## Ba2AuSn2 (space group C2/m, No. 12)
r²SCAN results
worst-axis ρ0λ: 75.7 ×10⁻¹⁶ Ω m²